Simulation summary

At the DFT-r2SCAN level, a neutral vacant sulfur site in spinel Co2S4Zn shows a change in net magnetic moment per vacancy of 0.00 μ_B.
At the DFT-r2SCAN level, a neutral vacant silver site in monoclinic Ag3InO8P2 [C2/m] shows a change in net magnetic moment per vacancy of 0.95 μ_B.
At the r2SCAN+rVV10 level, a neutral vacant arsenic site in monoclinic As3SbSe6 [P2_1/m] shows a change in net magnetic moment per vacancy of 0.00 μ_B.
At the DFT-r2SCAN level, a neutral vacant calcium site in monoclinic Ca2Pd6Sb [C2/m] shows a change in net magnetic moment per vacancy of 0.00 μ_B.